formula	space group	case	method	remark	result
Ta	#229	Ta-site Zr impurity at the mixed dislocation (b = 1/2⟨111⟩, character angle 71°), Burgers vector b = 1/2⟨111⟩, ξ = ⟨111⟩, glide on (110), linear defect density of 1 per 8.5 Å	DFT (PBEsol)	-	shortest interatomic distance to Zr at the core 2.87 Å; net charge of Zr at the dislocation core from Löwdin population analysis 0.02 e; distance from the dislocation core center to the most stable site 2.3 Å; ΔV/V (Voronoi) of its most favorable site in the clean core 9.8 %
additional bismuth atom in the amorphous Ir45Ta55 matrix	-	optimized from starting points in the largest free-volume pockets, avg. over sites	DFT (r2SCAN)	a learned potential made the glass	Bader partial charge of bismuth at rest, not at the saddle point -0.15 e; Bader volume of Bi at rest 20.7 Å3; Bi magmom, relaxed site 0 μ_B; nearest-neighbour distance from Bi at its equilibrium position 2.67 Å
surface-hydroxylated anatase TiO2(001) (4.7 OH_t/nm²)	-	surface Ti atom (bonded to 5 O, and to O of the adsorbate; 1.6 Å below the adsorbate-free surface's top heavy atom) beside intact adsorbed H2O2, surface coverage 0.78 nm⁻²	r²SCAN ΔSCF on r²SCAN+rVV10 geometries	the real surface's full reconstruction is left out; less sure for a transition metal in a compound	Ti 2p3/2 core-level shift with respect to the substrate line -0.02 eV; initial-state part of BE(Ti 2p3/2) − BE(substrate Ti 2p3/2) -0.21 eV; final-state (screening) contribution to the Ti 2p3/2 binding energy shift from the substrate line 0.19 eV
H-terminated Si(100)-(2×1) (one H per dimer atom)	-	band of the bend of CH bonded to two C (mixed with the C-C stretch of CH bonded to two C; the 3rd highest in wavenumber of 7 such; 2 modes per cell) at the reacting site after the step Si-H* + CoCp2 → Si-C5H5* + CoH(C5H5), 1.2 nm² supercell	r²SCAN+rVV10	the product may have lower forms	relative weight of the specified vibration in the band 75 %
outward diffusion of chlorine at the Al-terminated γ-TiAl(110) surface	-	indices of the four-atom cell, 1.5 Cl atoms/nm², from its most stable site 2.15 to 5 Å deep to that up to 2.15 Å deep	r²SCAN+rVV10 + harmonic transition-state theory on rescaled rev-vdW-DF2 geometries and vibrations	not checked against measurements; the slab may have a lower magnetic state; metastable, as a structure with a displaced host atom lies lower; the saddle leads to a state with a displaced host atom	rate constant at 200 °C expressed as log₁₀(k/s⁻¹) -3.4; rate constant at 300 °C expressed as log₁₀(k/s⁻¹) -0.5; rate constant at 400 °C expressed as log₁₀(k/s⁻¹) 1.5
the reaction Ti(N(CH3)2)2Cl2* → Ti(N(CH3)2)2Cl* + Cl* on Al-terminated Al3Ti(110) precovered with 2.9 CH3CH(CH2)CH3 per nm²	-	1.4 nm² cell	harmonic transition-state theory on r²SCAN+rVV10//rev-vdW-DF2	the same calculation in rev-vdW-DF2 missed its lab check on clean surfaces' barriers; the barrier may be too high, as the path starts above the reactants' lowest state; the layer rearranges into a higher form than its reference, and a lower one may exist; the search may have missed a lower arrangement of the layer; may be too fast, as any rise to the separated fragments isn't counted	base-10 logarithm of the reaction probability per incident gas molecule at 300 °C, if not blocked by the layer -3.8
a-InGaZnO4 (6.9 OH/nm²)	-	band of the O-H stretch of weakly hydrogen-bonded OH bonded to Ga (one mode per cell) at the reacting site before the step O-H* + AlMe3 → O-AlMe2* + CH4, 1.2 nm² supercell	r²SCAN+rVV10	such values missed their lab check in r2SCAN+rVV10; one small patch, and a learned potential made the glass	wave number (harmonic) 3688 cm-1; harmonic frequency of the deuterated isotopologue (D replacing H) 2685 cm-1
amorphous In-Zn-O with In:Zn = 1:1	-	O atom (of a hydroxyl; neighbours Zn at 2.06 Å (which has 5 O), Zn at 2.14 Å (6 O), In at 2.18 Å (6 O); H at 0.972 Å; 0.97 Å from the defect) at interstitial H (charge +1; as a hydroxyl; nearest metals Zn at 2.5 Å, Zn at 2.5 Å, Zn at 2.5 Å, In at 2.7 Å and In at 2.8 Å)	r²SCAN ΔSCF	a learned potential made the glass; includes a lasting rearrangement of the glass; without the cell's charged background, about 0.2 eV higher per unit of positive charge	O 1s chemical shift in binding energy, referenced to the average of all O sites in the defect-free film 1.67 eV
Ag_4 on clean RuO2(110)	-	adsorption only, no surface reaction	r²SCAN+rVV10	this method missed its lab check; the slab's magnetism may be an artefact	E(heaped or upright) − E(flat-lying) 0.48 eV
monoclinic HfO2	P21/c	Lu on Hf's site next to a vacancy of O, on the O site with 3 Hf neighbours at a mean 2.08 Å, net spin 1 μB at charge 0 and 0 μB at charge -1	DFT (r2SCAN)	the host also self-traps holes; such energies were too low in their lab check	vertical emission energy for radiative hole capture at charge state -1 2.87 eV
clean InP(110) surface	-	reaction H2Se(g) → SeH* + H* (dissociative adsorption; SeH goes to the In atom and H to the P atom) at two bonded surface atoms (bare In and bare P), surface cell area 1.47 nm²	ωB97M-V//r²SCAN+rVV10	r2SCAN+rVV10 missed its lab check on barriers	activation barrier relative to the adsorbed state 0.84 eV; energy of the transition state above the separated reactants 0.07 eV; barrier for the reverse reaction 1.48 eV
bare Ni(111)	-	ordered monolayer of the phosphonic acid C6H7O3P (R-PO(OH)2 → RPO3* + H2, R = phenyl), 3.85 molecules per nm², 2 per cell	optB88-vdW on rev-vdW-DF2 geometries	not checked against measurements; uncertain by about 0.2 μB	change in the ferromagnetic slab's spin magnetic moment on monolayer formation 0.5 μB per molecule
clean (111)B surface of InAs with 2×2 reconstruction	-	reaction SiH4(g) → SiH3* + H* (dissociative adsorption) at two atoms of one trimer (bare As and bare As), surface cell area 1.92 nm²	ωB97M-V//r²SCAN+rVV10	not checked against measurements	pre-reaction adsorption energy, negative when bound -0.36 eV
TS2 structure on the Si–Ge cleavage pathway of Si(GeH3)(OH)2-GeH3 (a molecular model of SiGe) reacting with HF in water	-	1 further explicit water, etchant at 1 mol/L, associative path; at this point: Si-Ge breaks and H transfer	ωB97M-V/SMD//B3LYP-D4	-	Wiberg bond index of the Si–Ge bond to the leaving group 0.18; intrinsic atomic orbital partial charge on the central silicon atom 1.56 e; IAO partial charge of the leaving germanium atom -0.38 e
Ta4N5	I4/m	dissolved In, rich limits set by the pure elements or spontaneous vacancies, ignoring other compounds	PBEsol on r²SCAN geometries	not checked against measurements; this route is in doubt	equilibrium interstitial diffusion activation energy Q in the Ta-rich limit, measured from its lowest-energy site 5.43 eV; equilibrium interstitial diffusion activation energy Q in the N-rich limit, measured from its lowest-energy site 7.18 eV
surface reaction HI(ads) → H(ads) + I(ads) on tetragonal WSi2(112) (Si-terminated, Cl precoverage 4.8 nm⁻²)	-	1.24 nm² surface supercell	r²SCAN+rVV10//rev-vdW-DF2	the same calculation in rev-vdW-DF2 missed its lab check on clean surfaces' barriers	energy barrier for the surface reaction from the adsorbed initial state 0.38 eV; transition-state destabilisation relative to the clean surface, both energies referenced to the gas (positive = less stable) 0.58 eV
Ni3Al	Pm-3m	He trapped at a vacancy of Al, He next to 12 Ni	DFT (r2SCAN)	run without spin, though r2SCAN would give the crystal moments	QTAIM atomic charge q(He) -0.09 e; He Bader volume 5.1 Å3
hexagonal La2O3	P-3m1	Al on La's site next to interstitial H, charge 0, spin 1/2, about C1 symmetry, nucleus: La with 7 O at 2.33 to 2.76 Å, 6.75 Å from the atom with the most spin	hybrid DFT (HSE06)	this charge is never the stable one; the cell is far too small for this state	atomic spin population (Voronoi partitioning) 0.005 electrons; d-projected spin magnetization within the atom's PAW sphere 0.002 electrons; N_f↑ − N_f↓ in the atom's PAW sphere 0.002 electrons
wurtzite GaN	P63mc	Cd on Ga's site next to Mg on Ga's site, charge 0, spin 1, about Cs symmetry, nucleus: Ga with 4 N at 1.93 to 1.96 Å, 5.2 Å from the atom with the most spin	hybrid DFT (HSE06)	the isotropic part lacks core polarization	smallest-magnitude principal value of the ⁶⁹Ga hyperfine tensor -40.5 MHz; ⁶⁹Ga A-tensor eigenvalue of intermediate magnitude -43.2 MHz; largest-magnitude principal value of the ⁶⁹Ga hyperfine tensor -43.4 MHz
gallium aluminum phosphide (Ga3AlP4)	#215	Na atom occupying a Ga lattice site, alloy with ordered site occupancies	DFT (r2SCAN)	the spin is unsure	number of unpaired electrons in the +1 charge state 3; number of unpaired electrons in the 0 charge state 2; number of unpaired electrons in the -1 charge state 1; number of unpaired electrons in the -2 charge state 0.0; Na local moment for q = +1 (PAW sphere) 0.03 μ_B; Na local moment for q = 0 (PAW sphere) 0.02 μ_B
additional magnesium atom in the amorphous Hf41Si11N48 matrix	-	optimized from starting points in the largest free-volume pockets, avg. over sites	PBEsol on r²SCAN geometries	not checked against measurements; a learned potential made the glass	solution energy relative to bulk Mg 0.17 eV
amorphous In-Ga-Zn oxide (In:Ga:Zn = 2:1:3)	-	In atom (bonded to 5 O; to 6 O without the defect; 2.42 Å from the defect) at an O vacancy (charge 0; the missing O was bonded to 3 In and 1 Zn; nearest metals In at 1.9 Å, Zn at 2.3 Å, In at 2.4 Å, In at 2.5 Å and Zn at 2.8 Å)	DFT (r2SCAN)	not checked against measurements; a learned potential made the glass; it may ionize in a larger cell; with the core hole its sign may differ	In 1s XPS binding energy shift (initial-state approximation) referenced to the mean of all In sites in the defect-free film -0.17 eV; In 1s binding energy shift in the initial-state approximation, relative to the same atom without the defect 0.25 eV
rearranged form of fluorinated wurtzite ZnO(10-10), with F	-	recoil ejection of F from the surface, kick along the outward normal to the F atom, which has 2 F-Zn bonds to the surface and is outermost, 1.34 nm² cell at 0 K	DFT (r2SCAN)	not checked against measurements	unrelaxed removal energy of neutral F (all atoms fixed) 5.56 eV
amorphous In-Zn-O with In:Zn = 1:5	-	In atom (with a share of the trapped electrons; neighbours O at 2.16, 2.18, 2.18 and 2.29 Å; nearest metal Zn at 2.65 Å; 2.1 Å from the defect) at an O vacancy holding one H (charge -1; as H on metal; the missing O was bonded to 1 In and 3 Zn; nearest metals Zn at 1.6 Å, Zn at 1.9 Å, In at 2.1 Å, Zn at 2.5 Å and Zn at 3.1 Å)	HSE06 on r²SCAN geometries	such values missed their lab check, which had only other elements; a learned potential made the glass; it may ionize in a larger cell; metals trap two of the electrons, and in HSE06 such forms are almost never as stable as charge +1	C_Q (e²qQ/h) of ¹¹⁵In -214 MHz; quadrupolar asymmetry parameter η_Q 0.29